Simulation summary

Compound	Symmetry	System	Method	Result
MoNb$_2$BC$_2$	Cmcm, no. 63	-	r2SCAN meta-GGA	bulk modulus 312 GPa
YPt4Cu6Au2	Immm	(100) surface	r2SCAN meta-GGA	surface energy per unit area 1.53 J/m2